the gas-phase reaction SiH2(NHtBu)2 → SiH(NHtBu) + tBuNH2 by ωB97M(2)//PBE0-D3(BJ) (remark: not checked against measurements) => 298 K reaction enthalpy 207.6 kJ/mol
bare amorphous InGaZnO4, Cl atom (bonded to Si) of intact adsorbed SiH2Cl2, coverage 0.86 per nm² by HSE06 ΔSCF on r2SCAN+rVV10 geometries (remark: its lab check passed, but had no case like this; one small patch, and a learned potential made the glass; at best metastable, as a reacted form is lower) => Cl 2p3/2 binding energy (referenced to the vacuum level of the adsorbate-free surface, calibrated to one measured line) 206.78 eV
elementary step cyclo[CH2CH2CH2CH2CH]_ads → cyclo[CH2CH2CH2CHCH]_ads + H_ads at the Si-terminated CoSi2(111) surface by r2SCAN+rVV10//rev-vdW-DF2 (remark: not checked against measurements) => surface reaction energy ΔE, each adsorbate in its own cell 0.23 eV
methylated a-SiO2 (SiOCH model, 2.8 Si-CH3/nm², 1.4 OH/nm²) after the reaction O-H* + MoCl5 → O-MoCl4* + HCl, H2 adsorbed, surface cell area 1.45 nm² by transition-state theory on rev-vdW-DF2//r2SCAN+rVV10 (remark: not checked against measurements; one patch of a glass that a learned potential made; the reference surface relaxed to a lower form; the slab may have a lower form) => log10(k_des/s⁻¹) for molecular desorption at 150 °C 12.4, log10(k_des/s⁻¹) for molecular desorption at 250 °C 12.3, log10(k_des/s⁻¹) for molecular desorption at 350 °C 12.2, log10(k_des/s⁻¹) for molecular desorption at 450 °C 12.1